Computed values

Formula & Space group & Theory & Result \\
\hline
monoclinic Ti$_2$O$_2$N & C2/m & r²SCAN & width of the transparency window above the lowest plasmon 0.00 eV; width of the hyperbolic energy window 0.16 eV; CIE 1976 a,b chroma 11; CIE L* 52; a* 1; CIE b* 11 \\
monoclinic Ca$_2$InTeO$_6$ & P2$_1$/c & r²SCAN & width of the transparency window above the lowest plasmon 0.84 eV; width of the hyperbolic energy window 0.37 eV; CIE 1976 a,b chroma 9; CIE L* 45; a* 1; CIE b* 9 \\
ScTiN2 & R-3m & r²SCAN & width of the transparency window above the lowest plasmon 0.00 eV; width of the hyperbolic energy window 0.00 eV; CIE 1976 a,b chroma 5; CIE L* 51; a* 5; CIE b* 1 \\
rhombohedral indium sulfide In$_4$S$_5$ & R$\bar{3}$m & r2SCAN+rVV10 & width of the transparency window above the lowest plasmon 0.73 eV; width of the hyperbolic energy window 0.66 eV; CIE 1976 a,b chroma 19; CIE L* 42; a* 6; CIE b* -18 \\
cubic indium tin oxide In$_5$SnO$_8$ & F$\bar{4}$3m & r2SCAN+rVV10 & width of the transparency window above the lowest plasmon 0.38 eV; width of the hyperbolic energy window 0.00 eV; CIE 1976 a,b chroma 24; CIE L* 59; a* -20; CIE b* 12 \\
triclinic magnesium hafnium zirconium nitride Mg$_2$HfZr$_3$N$_6$ & P$\bar{1}$ & r²SCAN & width of the transparency window above the lowest plasmon 0.58 eV; width of the hyperbolic energy window 0.16 eV; CIE 1976 a,b chroma 42; CIE L* 49; a* 41; CIE b* 6 \\
triclinic Be$_{12}$GeB$_6$ & P1 & r²SCAN & width of the transparency window above the lowest plasmon 0.00 eV; width of the hyperbolic energy window 0.00 eV; CIE 1976 a,b chroma 54; CIE L* 55; a* 53; CIE b* 11 \\
orthorhombic CaVO$_3$ & - & r²SCAN & width of the transparency window above the lowest plasmon 1.55 eV; width of the hyperbolic energy window 0.00 eV; CIE 1976 a,b chroma 15; CIE L* 45; a* -1; CIE b* -15 \\
cubic Mg$_4$Pt$_4$GeSb$_3$ & P$\bar{4}$3m & r2SCAN+rVV10 & width of the transparency window above the lowest plasmon 0.00 eV; width of the hyperbolic energy window 0.00 eV; CIE 1976 a,b chroma 47; CIE L* 73; a* 27; CIE b* 39 \\
hexagonal yttrium bismuth gallium oxide Y$_2$BiGaO$_5$ & P$\bar{6}$m2 & r²SCAN & width of the transparency window above the lowest plasmon 0.07 eV; width of the hyperbolic energy window 1.45 eV; CIE 1976 a,b chroma 24; CIE L* 60; a* -24; CIE b* 1 \\
tetragonal lanthanum bismuth oxide La$_3$BiO$_4$ & P4/mmm & r²SCAN & width of the transparency window above the lowest plasmon 1.89 eV; CIE 1976 a,b chroma 35; CIE L* 47; a* 26; CIE b* 24; minimum principal-axis plasma energy ħω_p,min 0.18 eV \\
covellite copper(II) sulfide & P6$_3$/mmc & r²SCAN & width of the transparency window above the lowest plasmon 0.55 eV; width of the hyperbolic energy window 0.96 eV; CIE 1976 a,b chroma 17; CIE L* 50; a* -5; CIE b* -16 \\
La4IrO7 & C2/m & r²SCAN & width of the transparency window above the lowest plasmon 0.67 eV; width of the hyperbolic energy window 1.19 eV; CIE 1976 a,b chroma 3; CIE L* 46; a* -2; CIE b* -3 \\
Tm2HfN3 & Immm & r²SCAN & width of the transparency window above the lowest plasmon 0.77 eV; width of the hyperbolic energy window 0.00 eV; CIE 1976 a,b chroma 67; CIE L* 55; a* 61; CIE b* 29 \\
triclinic bismuth mercury tantalum fluoride Bi$_2$Hg$_3$TaF$_{12}$ & P$\bar{1}$ & r2SCAN+rVV10 & width of the transparency window above the lowest plasmon 3.08 eV; width of the hyperbolic energy window 2.30 eV; CIE 1976 a,b chroma 20; CIE L* 68; a* -2; CIE b* 20 \\
rhombohedral Y$_5$N$_3$S$_2$ & R$\bar{3}$m & r²SCAN & width of the transparency window above the lowest plasmon 0.94 eV; width of the hyperbolic energy window 0.34 eV; CIE 1976 a,b chroma 44; CIE L* 41; a* 44; CIE b* -3 \\
hexagonal ZnB4N4 & P-6m2 & r2SCAN+rVV10 & width of the transparency window above the lowest plasmon 0.91 eV; width of the hyperbolic energy window 0.36 eV; CIE 1976 a,b chroma 16; CIE L* 45; a* -6; CIE b* -15 \\
trigonal cesium gold bromide Cs$_2$Au$_3$Br & P$\bar{3}$m1 & r²SCAN & width of the transparency window above the lowest plasmon 0.00 eV; width of the hyperbolic energy window 1.69 eV; CIE 1976 a,b chroma 13; CIE L* 65; a* 10; CIE b* 8 \\
Sr3LaO4 & P4/mmm & r²SCAN & width of the transparency window above the lowest plasmon 0.59 eV; width of the hyperbolic energy window 0.41 eV; CIE 1976 a,b chroma 3; CIE L* 26; a* 3; CIE b* 0.0 \\
tetragonal sodium niobium oxide Na$_4$NbO$_4$ & I$\bar{4}$2m & r²SCAN & width of the transparency window above the lowest plasmon 0.00 eV; width of the hyperbolic energy window 0.00 eV; CIE 1976 a,b chroma 52; CIE L* 43; a* 15; CIE b* 50 \\
monoclinic Sc$_2$Ti$_5$Ge$_2$N$_{10}$ & P2/m & r2SCAN+rVV10 & width of the transparency window above the lowest plasmon 0.00 eV; width of the hyperbolic energy window 0.00 eV; CIE 1976 a,b chroma 11; CIE L* 47; a* -4; CIE b* -10 \\
orthorhombic CaLu$_3$CO$_3$ & Pmmm & r²SCAN & width of the transparency window above the lowest plasmon 0.43 eV; width of the hyperbolic energy window 0.02 eV; CIE 1976 a,b chroma 9; CIE L* 43; a* 0.00; CIE b* -9 \\
hexagonal SrY$_5$P$_2$S$_4$ & P6$_3$/mmc & r²SCAN & width of the transparency window above the lowest plasmon 0.44 eV; width of the hyperbolic energy window 0.00 eV; CIE 1976 a,b chroma 30; CIE L* 34; a* 17; CIE b* -25 \\
orthorhombic indium gallium tin oxide InGa$_2$SnO$_6$ & Pnnm & r²SCAN & width of the transparency window above the lowest plasmon 0.00 eV; width of the hyperbolic energy window 0.75 eV; CIE 1976 a,b chroma 39; CIE L* 29; a* 39; CIE b* 4 \\